Simulation summary

ordered NaTa₀.₅Nb₀.₅O₃ in R3, No. 146 by PBE -> single-crystal elastic constant C44 46.85 GPa, highest Γ-point phonon frequency of the simulation cell 899.5 1/cm, Poisson's ratio (Voigt–Reuss–Hill average) 0.281, longitudinal wave speed cL in a polycrystal 5.846 km s⁻¹, polycrystalline shear wave velocity 3.227 km s⁻¹, Debye temperature ΘD from the average sound velocity 464.1 K
CaFe₂PAs in I4mm, No. 107 by SevenNet-l3i5 (machine-learned potential) -> single-crystal elastic constant C44 43.24 GPa, Poisson's ratio (Voigt–Reuss–Hill average) 0.284, longitudinal wave speed cL in a polycrystal 5.177 km s⁻¹, polycrystalline shear wave velocity 2.845 km s⁻¹, Debye temperature ΘD from the average sound velocity 376.2 K
HfZr₂N₃ in P-3m1, No. 164 by PET-OMat-S (machine-learned potential) -> single-crystal elastic constant C44 161.8 GPa, Poisson's ratio (Voigt–Reuss–Hill average) 0.268, longitudinal wave speed cL in a polycrystal 6.689 km s⁻¹, polycrystalline shear wave velocity 3.764 km s⁻¹, Debye temperature ΘD from the average sound velocity 544.9 K
AgCuBr₂ in R3m, No. 160 by PET-OMat-S (machine-learned potential) -> single-crystal elastic constant C44 5.72 GPa, Poisson's ratio (Voigt–Reuss–Hill average) 0.405, longitudinal wave speed cL in a polycrystal 2.892 km s⁻¹, polycrystalline shear wave velocity 1.157 km s⁻¹, Debye temperature ΘD from the average sound velocity 130.5 K